Ru2TaTi3(110) surface [P4/mmm], 8.6 Å slab
functional: r2SCAN+SOC
surface energy: 2.5 J/m2

LaNa2KCl6 [R3], neutral lanthanum on the sodium site (LaNa) (site 1 of 2), supercell size: 30 atoms
functional: HISS
calculated widest gap near the Fermi level: 5.939 eV
calculated gap between filled and empty levels: 0.999 eV

Co3B [Pnma], (100) surface, 7.6 Å film
functional: HSE06
net moment: 1.4 μB/atom

RuSeTe [P21/c], P substituting for Te, 1 in 8
functional: r2SCAN
lattice constant a: 6.390 Å
lattice constant b: 6.189 Å
lattice constant c: 6.398 Å
mean distance from the doped site to its 4 nearest neighbours: 2.472 Å
change in volume per atom: -2.219 %

SbSeCl [P63mc], nanosheet, 2-layer stack
functional: GAM
remark: doubtful
electron affinity: 6.0 eV

Rh5Pt2 [I4/mmm], neutral Rh vacancy (site 1 of 3), 35-atom cell, Rh-rich
functional: HSE06
remark: doubtful: it includes the strain energy of another functional's geometry
defect formation energy: 2.1 eV

Ga7PdY2 [P-4m2], cadmium dopant on a gallium site (CdGa) (site 2 of 5), 1/28 substitution
functional: r2SCAN
lattice constant a: 4.178 Å
lattice constant c: 10.71 Å
mean distance from the doped site to its 4 nearest neighbours: 2.646 Å
change in volume per atom: 0.522 %

AlGaHf(100) surface [P4/nmm], 9.6 Å slab
functional: HSE06
work function: 4.2 eV

AuAsTe [Pca21], neutral gold on the arsenic site (AuAs), supercell size: 24 atoms
functional: rVV10
density of states within about 0.4 eV of the Fermi level: 0.315 states/eV per atom

ZnV2O4 [R3m], neutral O vacancy (site 2 of 4), 28-atom cell
functional: HSE03
calculated gap between filled and empty levels: 1.257 eV
net spin moment of the cell: 16 μB
largest spin moment on one atom: 1.926 μB

HfSn2SiO6 [R3]
functional: r2SCAN+rVV10
energy of formation: -2.5 eV/atom

Nb2Si(101) surface [I4/mcm], 5.9 Å slab
functional: TASK
work function: 3.3 eV

Zn7MgO8 [R3m]
functional: HISS
calculated widest gap near the Fermi level: 3.482 eV
calculated gap between filled and empty levels: 3.482 eV

InSc3O2 [Pmmn], cadmium dopant on an indium site (CdIn), 1/4 substitution
functional: BLYP
density of states within about 0.4 eV of the Fermi level: 0.371 states/eV per atom

LiSbS(010) surface [P21/m], 19.6 Å slab
functional: HSE06
remark: doubtful
work function: 4.3 eV

FeP4 [C2221], (110) surface, 8.9 Å film
functional: TASK
ionization energy: 5.4 eV

potassium hexafluoroplatinate(V) [R-3], (11-20) surface plane, 11.2 Å slab
functional: r2SCAN
density of states within about 0.2 eV of the Fermi level: 1.412 states/eV per atom

BiAg2SbSe4 [Imma]
functional: SG4
remark: doubtful: it includes the strain energy of another functional's geometry
energy of formation: -0.2 eV/atom

GaPt2SrGe [P4/nmm]
functional: r2SCAN
density of states within about 0.2 eV of the Fermi level: 0.517 states/eV per atom

chalcopyrite ZnGeAs2 [I-42d], Bi substituting for Ge, 1 in 8
functional: N12
calculated gap between filled and empty levels: 0.000 eV

IrTi, slab cut parallel to the (010) plane, thickness ≈ 8 Å, indexed as {110} in the underlying tetragonal cell, Co substituted for the outermost Ir
functional: r2SCAN-L
work function: 4.0 eV

SnGe4O9 [C2], neutral copper interstitial (Cu_i), 28-atom simulation cell, with respect to the elemental phases
functional: vdW-DF2
remark: doubtful: it includes the strain energy of another functional's geometry
defect formation energy: 2.2 eV

MoTaZr2C4 [P1], neutral hydrogen interstitial (H_i), supercell size: 32 atoms
functional: r2SCAN
largest shift of a host atom: 0.294 Å

CoNb4As [P4/mcc]
functional: HSE06
density of states within about 0.4 eV of the Fermi level: 0.491 states/eV per atom

CuRh2Mg3(101) surface [P4/mmm], 11.9 Å slab
functional: r2SCAN
mean distance to the nearest neighbour: 2.606 Å
distance between the film's outermost nuclei: 10.76 Å
shortest distance between two atoms: 2.515 Å

MnCo3Ga2 [Cmmm], neutral Ga-on-Mn antisite, 24-atom cell
functional: r2SCAN
mean outward shift of the defect site's first shell of neighbours: 0.005 Å
largest shift of a host atom: 0.056 Å

Sn3CdSe4 [P4/mmm]
functional: PBEsol
bulk modulus: 58 GPa

zinc metatitanate(010) surface [Cmc21], 6.8 Å slab
functional: PBEsol
surface energy: 0.5 J/m2

rock-salt ZnO [Fm-3m], (110) surface, 9.1 Å film
functional: MACE-MPA-0 (machine-learned potential)
surface energy: 1.4 J/m2

MgCdZn2Se2S2 [Cm]
functional: PBEsol
density: 4.415 g/cm³
mean distance to the nearest neighbour: 2.403 Å
lattice constant a: 26.49 Å
lattice constant b: 4.015 Å
lattice constant c: 6.952 Å
β of the conventional cell: 94.99 °

SnAg2Mg [P4/mmm], indium dopant on a tin site (InSn), 1/8 substitution
functional: PBEsol
remark: doubtful
substitution energy: 0.0 eV

BaGaAl [P-6m2], (11-20) surface, 4.4 Å film
functional: PBEsol+D3(BJ)
remark: doubtful: it includes the strain energy of another functional's geometry
surface energy: 1.0 J/m2